[HISS] beta-Ga2O3 [C2/m, monoclinic], substitutional Cr on the Ga site, on Ga bonded to 6 O at 2.00 Å on average, magnetization 2 μB per cell at charge +1 and 3 μB per cell at charge 0 (remark: this method missed its lab check): transition level above valence band (+1/0) = 1.36 eV, transition level below conduction band (+1/0) = 4.03 eV
[DFT-r2SCAN] α-Al2O3, substitutional Hg on the Al site, most favourable atomic arrangement for each defect charge (remark: not checked against measurements): transition level above valence band (0/-1) = 1.36 eV, pressure coefficient of the transition level's height above the valence band (0/-1) = 8 meV/GPa, pressure coefficient of the transition level's depth below the conduction band (0/-1) = 41 meV/GPa
[rev-vdW-DF2] W-on-Se substitutional defect in suspended monolayer 2H-WSe2 subjected to 4% equibiaxial tension (remark: such values missed their lab check): transition level above valence band (0/-1) = 1.15 eV, transition level below conduction band (0/-1) = -0.06 eV, transition level relative to the vacuum level (0/-1) = -4.27 eV
[DFT-HSE06] Hf-substitutional Cr in freestanding ML 1T-HfS2 (remark: depends on the cell's size; the defect holds the carrier little better than the perfect sheet does; such values missed their lab check): transition level above valence band (+2/+1) = -0.53 eV, transition level below conduction band (+2/+1) = 2.72 eV, transition level relative to the vacuum level (+2/+1) = -7.59 eV
[r²SCAN+rVV10 + spin-orbit coupling] C on B's site beside C on N's site in free-standing monolayer h-BN (remark: such values missed their lab check): transition level above valence band (+1/0) = -0.35 eV, transition level relative to the vacuum level (+1/0) = -6.39 eV
[r²SCAN with HSE06 band edges] α-Si3N4, substitutional Hf on the Si site, 6c site, 4-fold coordinated by nitrogen, average site–N distance 1.74 Å (remark: spin-orbit coupling matters here, and is left out; less sure for a partly filled d or f shell; the host's gap may be too narrow): transition level above valence band (0/-1) = 5.31 eV, transition level below conduction band (0/-1) = 0.83 eV
[DD-r²SCAN] c-In2O3, complex of substitutional N on the O site and an In vacancy, most favourable atomic arrangement for each defect charge (remark: its two charges lie on unlike sites or axes; not checked against measurements): transition level above valence band (+4/+2) = 1.28 eV, pressure coefficient of the transition level's height above the valence band (+4/+2) = -26 meV/GPa, pressure coefficient of the transition level's depth below the conduction band (+4/+2) = 62 meV/GPa
[DD-RSH-CAM] monoclinic HfZrO4 [P21, monoclinic], substitutional Ga on the Hf site, ordered alloy (remark: this method missed its lab check): transition level above valence band (+1/-1) = 1.95 eV, transition level below conduction band (+1/-1) = 4.79 eV
[DFT-HSE06] α-quartz GeO2, substitutional Mg on the Ge site (remark: the carriers may be the host's own; a charge may not be stable; the host's gap may be too narrow): transition level above valence band (+4/+3) = 0.78 eV, transition level below conduction band (+4/+3) = 5.07 eV
[r²SCAN+rVV10 with HSE06 band edges] triclinic Ge4Se3S [P-1, triclinic], substitutional B on the Ge site, alloy with ordered site occupancy, 2i crystallographic site with 3 adjacent selenium atoms, 2.55 Å away on average (remark: this method missed its lab check): transition level above valence band (+1/-1) = 0.99 eV, transition level below conduction band (+1/-1) = 0.47 eV
[r²SCAN with HSE06 band edges] orthorhombic Si2CN4 [Aea2, orthorhombic], substitutional P on the N site, lattice site of multiplicity 8 and Wyckoff letter b, bonded to 1 C, bond lengths averaging 1.21 Å (remark: the host's gap may be too narrow): transition level above valence band (+2/+1) = 0.87 eV, transition level below conduction band (+2/+1) = 4.91 eV, transition level above valence band (+1/0) = 1.20 eV, transition level below conduction band (+1/0) = 4.58 eV
[DD-r²SCAN] wurtzite AlN, substitutional Cd on the Al site, most favourable atomic arrangement for each defect charge (remark: not checked against measurements): transition level above valence band (+1/0) = 0.82 eV, pressure coefficient of the transition level's height above the valence band (+1/0) = -2 meV/GPa, pressure coefficient of the transition level's depth below the conduction band (+1/0) = 46 meV/GPa